Calculated properties

At the r2SCAN-D4//ωB97X-D3(BJ) level, the reactant complex of the gas-phase abstraction Rh(EtCp)(chd) + OH → Rh(cyclo[CH2CHCHCHCHCH])(EtCp) + H2O (doublet; chd: 1,3-cyclohexadiene) (remark: not checked against measurements) shows a 298 K enthalpy referenced to the isolated reactants of -140.7 kJ/mol.